Computed values

With DFT (r2SCAN), we obtain for interstitial O in TaB2 (space group P6/mmm) (under 1 bar of O2, if no compound forms) (remark: not checked against measurements; the real crystal is probably full of vacancies, unlike this ideal one) a log₁₀ solubility of O (O/host atomic ratio) at 100 °C of -25.7, a log₁₀ solubility of O (O/host atomic ratio) at 400 °C of -16.4 and a log₁₀ solubility of O (O/host atomic ratio) at 800 °C of -12.0.

Calculations on interstitial O in CoSi2 (space group Fm-3m) (under 1 bar each of H2O and H2, if no compound forms) with r2SCAN+rVV10 on rescaled r2SCAN geometries (remark: not checked against measurements) yield a log₁₀ solubility of O (O/host atomic ratio) at 100 °C of -16.8, a log₁₀ solubility of O (O/host atomic ratio) at 400 °C of -9.7 and a log₁₀ solubility of O (O/host atomic ratio) at 800 °C of -6.2.

With r2SCAN+rVV10 on rescaled r2SCAN geometries, we obtain for O_i in titanium tantalum nitride TiTaN2 (space group I41/amd, #141) (H2O/H2 atmosphere at 1 bar per gas, in the absence of compound formation) (remark: not checked against measurements; the real crystal is probably full of vacancies, unlike this ideal one) a log₁₀ solubility of O (O/host atomic ratio) at 100 °C of -43.3, a log₁₀ solubility of O (O/host atomic ratio) at 400 °C of -25.1 and a log₁₀ solubility of O (O/host atomic ratio) at 800 °C of -16.6.